Within PBEsol, Pr2CN2O2 (No. 164) (remark: doubtful: the cell may not be fully relaxed) is found to have a mean atomic volume of 15.0 A^3/atom.
Within PBEsol, Sr4HgCdGe2 (strontium mercury cadmium germanide) (No. 166) (-1% biaxial strain in the (11-20) plane) is found to have a mean atomic volume of 28.4 A^3/atom.
Within PBE+D3(BJ), monoclinic InSe is found to have a mean atomic volume of 25.9 A^3/atom.
Within LDA, KAgBr2 (P-3m1) is found to have a mean atomic volume of 26.7 A^3/atom.